Calculated properties

## reaction Ir(hfac)(CO)2* + O* → Ir(CF3C(O)CC(CF3)O)(CO)2* + OH* on Ir(100), hfac: hexafluoroacetylacetonate
r²SCAN+rVV10//rev-vdW-DF2 results
remark: the same calculation in rev-vdW-DF2 missed its lab check
activation energy relative to the separately adsorbed reactants: 1.14 eV

## reaction HfCp(NH)* + H* → Hf(NH)* + CpH* on Hf/N-terminated HfN(100)
rev-vdW-DF2 results
remark: this method missed its lab check; the saddle is only one stage's, and another may be higher; DFT didn't follow the whole path
activation energy relative to the separately adsorbed reactants: 1.89 eV

## the reaction MoF5* + SiH3* → MoF4* + SiH3F* on Si-terminated Mo5Si3(110)
rev-vdW-DF2 results
remark: this method missed its lab check
activation energy relative to the separately adsorbed reactants: 1.74 eV

## reaction Rh(cod)(Cp)* + O* → Rh(cod)* + cyclo[CH(O)CHCHCHCH]* on Rh(211), cod: 1,5-cyclooctadiene
optB88-vdW//rev-vdW-DF2 results
remark: the same calculation in rev-vdW-DF2 missed its lab check; an adsorbate's ring lies on the surface, and has nearly left its metal; only an estimate, as no saddle converged
activation energy relative to the separately adsorbed reactants: 1.23 eV

## reaction Ru(dmpd)2* + O* → Ru(CH3C(CH)CHC(CH2)CH3)(dmpd)* + OH* on Ru(0001) precovered with 7.5 O per nm², 1.59 nm² cell, dmpd: 2,4-dimethylpentadienyl
r²SCAN+rVV10//rev-vdW-DF2 results
remark: the same calculation in rev-vdW-DF2 missed its lab check on clean surfaces' barriers
activation energy relative to the separately adsorbed reactants: 0.91 eV

## reaction of Al(CH₃CH(CH₂)CH₃)3F* with RuF₄* to give Al(CH₃CH(CH₂)CH₃)2F* and Ru(CH₃CH(CH₂)CH₃)F₄* on the Al/Ru-terminated (110) surface of RuAl
r²SCAN+rVV10//rev-vdW-DF2 results
remark: the same calculation in rev-vdW-DF2 missed its lab check; the energy of spin polarization is rev-vdW-DF2's; the barrier may be too low, as DFT didn't follow the whole path; the slab's lower magnetic state isn't used
activation energy relative to the separately adsorbed reactants: 0.81 eV

## reaction Ti(N(CH3)2)2Cl2* + SiH3* → Ti(N(CH3)2)2Cl* + SiH3Cl* on Si/Ti-terminated C54-TiSi2(131) (axes a < b < c)
RPBE//rev-vdW-DF2 results
activation energy relative to the separately adsorbed reactants: 1.07 eV

## surface step SiH₄* + I* → SiH₃* + HI* on Si-terminated tetragonal MoSi₂(112) with 5.6 I per nm² already adsorbed, 1.24 nm² cell
optB88-vdW//rev-vdW-DF2 results
remark: the same calculation in rev-vdW-DF2 missed its lab check on clean surfaces' barriers; the surface itself rearranges; the layer rearranges into a higher form than its reference, and a lower one may exist; the search may have missed a lower arrangement of the layer
activation energy relative to the separately adsorbed reactants: 1.52 eV

## reaction TaCp2(NH)* + H* → TaCp(NH)* + CpH* on N-terminated ε-TaN(10-11)
r²SCAN+rVV10//rev-vdW-DF2 results
remark: the same calculation in rev-vdW-DF2 missed its lab check; the barrier may be far too high, as the path may not begin at the reactant's lowest pose; the path's real top is probably higher; only an estimate, as no saddle converged
activation energy relative to the separately adsorbed reactants: 2.42 eV

## the reaction MoH2(EtCp)2* + H* → MoH(EtCp)2* + H2* on Mo(110) precovered with 9.1 H per nm², 1.75 nm² cell
r²SCAN+rVV10//rev-vdW-DF2 results
remark: the same calculation in rev-vdW-DF2 missed its lab check on clean surfaces' barriers; an adsorbate's ring lies on the surface, and has nearly left its metal; the barrier may be too high, as the path starts above the reactants' lowest state
activation energy relative to the separately adsorbed reactants: 2.67 eV

## reaction Ni(CH2CHCH2)(Cp)* + H* → Ni(CH2CHCH2)* + CpH* on Al-terminated Ni2Al3(10-11)
optB88-vdW//rev-vdW-DF2 results
remark: the same calculation in rev-vdW-DF2 missed its lab check; the path may rise further; only an estimate, as no saddle converged
activation energy relative to the separately adsorbed reactants: 0.39 eV

## surface reaction Zn(C₂H₅)₂F(ads) + WOF₃(ads) → WO(C₂H₅)F₃(ads) + Zn(C₂H₅)F(ads) on W(110)
r²SCAN+rVV10//rev-vdW-DF2 results
remark: the same calculation in rev-vdW-DF2 missed its lab check; an adsorbate has partly split; the path's real top is probably higher; only an estimate, as no saddle converged
activation energy relative to the separately adsorbed reactants: 0.96 eV

## reaction Ni(acac)2* + H* → Ni(acac)* + Hacac* on Ni/Si-terminated NiSi(111) precovered with 2.6 H per nm², 1.54 nm² cell, Hacac: acetylacetone (enol), acac: acetylacetonate
r²SCAN+rVV10//rev-vdW-DF2 results
remark: the same calculation in rev-vdW-DF2 missed its lab check on clean surfaces' barriers; the layer rearranges into a higher form than its reference, and a lower one may exist; the barrier may be far too high, as the path may not begin at the reactant's lowest pose; only an estimate, as no saddle converged
activation energy relative to the separately adsorbed reactants: 1.71 eV

## surface step Al(CH₃)₃I* + ZrI₃* → Al(CH₃)₂I* + Zr(CH₃)I₃* at the Al-terminated (110) facet of D0_23-type ZrAl₃
optB88-vdW//rev-vdW-DF2 results
remark: the same calculation in rev-vdW-DF2 missed its lab check; an adsorbate has partly split; the saddle is only one stage's, and another may be higher; the barrier may be too low, as DFT didn't follow the whole path; DFT didn't follow the whole path
activation energy relative to the separately adsorbed reactants: 0.34 eV

## the reaction AlH(CH3)2I* + Cu* → AlH(CH3)I* + Cu(CH3)* on Al/Cu-terminated η2-CuAl(001) (axes b < c < a)
RPBE//rev-vdW-DF2 results
activation energy relative to the separately adsorbed reactants: 0.76 eV

## surface step Co(CH₂CHCH₂)(CO)₃* + O* → Co(CO)₃* + CH₂CHCH₂O* on the (0001) face of cobalt
optB88-vdW//rev-vdW-DF2 results
remark: the same calculation in rev-vdW-DF2 missed its lab check; a ligand is bound by another atom than usual; only an estimate, as no saddle converged
activation energy relative to the separately adsorbed reactants: 1.54 eV